Calculated properties

r2SCAN+rVV10 run on F-43m CdSe(110) on P3121 B2O3(01-11) finished: work of separation per unit area = 0.200 J/m², shortest nearest-neighbour distance across the interface = 2.71 Å, interface dipole Δ = 0.166 eV
r2SCAN+rVV10 run on Mo2GaC (0001) covered by HfH2 (101) finished: work of separation per unit area = 3.88 J/m², shortest nearest-neighbour distance across the interface = 1.85 Å, ΔΦ (film relative to the substrate) = -1.00 eV
r2SCAN+rVV10 run on InVO4 (011) covered by RuAs2 (010) finished: work of separation per unit area = 0.854 J/m², shortest nearest-neighbour distance across the interface = 1.79 Å, interface dipole Δ = -0.582 eV
r2SCAN+rVV10 run on YBO3 (100) covered by BiF3 (010) finished: work of separation per unit area = 1.53 J/m², shortest nearest-neighbour distance across the interface = 2.19 Å, interface dipole Δ = 1.87 eV
r2SCAN+rVV10 run on LiC (101) covered by YF3 (111) finished: work of separation per unit area = 0.892 J/m², shortest nearest-neighbour distance across the interface = 1.81 Å, interface dipole Δ = 0.512 eV
r2SCAN+rVV10 run on Ga4GeO8 (001) covered by NiSi (111) (remark: this method failed a lab check: work of separation) finished: work of separation per unit area = 2.00 J/m²
r2SCAN+rVV10 run on cubic ZnS (110) covered by AlP (110) finished: work of separation per unit area = 1.89 J/m², shortest nearest-neighbour distance across the interface = 2.31 Å, interface dipole Δ = 0.124 eV
r2SCAN+rVV10 run on I41/a ZrGeO4(001) on R3m InSe(0001) finished: work of separation per unit area = 0.285 J/m², shortest nearest-neighbour distance across the interface = 3.20 Å, interface dipole Δ = 0.00921 eV
r2SCAN+rVV10 run on AlTaO4 (010) covered by NbAs (101) (remark: this method failed a lab check: work of separation) finished: work of separation per unit area = 1.12 J/m²
r2SCAN+rVV10 run on Hf3Ge2 (100) covered by Sb2Te (0001) finished: work of separation per unit area = 2.09 J/m², shortest nearest-neighbour distance across the interface = 2.72 Å, ΔΦ (film relative to the substrate) = 0.757 eV
r2SCAN+rVV10 run on I4/mmm Mn2Au(001) on F-43m GaN(100) (remark: this method failed a lab check: work of separation) finished: work of separation per unit area = 4.11 J/m²
r2SCAN+rVV10 run on P3221 SiO2(01-11) on Aea2 Si2CN4(100) finished: work of separation per unit area = 2.53 J/m², shortest nearest-neighbour distance across the interface = 1.61 Å, interface dipole Δ = -0.477 eV
r2SCAN+rVV10 run on Ba4As2O (001) covered by Ru7B3 (10-10) (remark: this method failed a lab check: work of separation) finished: work of separation per unit area = 1.99 J/m²
r2SCAN+rVV10 run on tetragonal BaTiO3 (110) covered by ZrMo2O8 (001) finished: work of separation per unit area = 1.23 J/m², shortest nearest-neighbour distance across the interface = 1.85 Å, interface dipole Δ = 0.918 eV
r2SCAN+rVV10 run on monoclinic Al2O3 (100) covered by TiRu (110) (remark: this method failed a lab check: work of separation) finished: work of separation per unit area = 0.954 J/m²
r2SCAN+rVV10 run on Mg2Ge (111) covered by MoC (10-11) (remark: this method failed a lab check: work of separation) finished: work of separation per unit area = 2.39 J/m²